## NiAl (CsCl structure) Σ3 (111)[1-10] STGB containing Sn substituted for Ni, boundary loaded with 1.76 solute atoms per nm²
DFT-r2SCAN results
shortest Sn-Ni distance: 2.37 Å
shortest Sn-Al distance: 2.69 Å
Bader charge of the Sn solute: -1.08 e
expansion normal to the boundary, relative to the clean one: 0.20 Å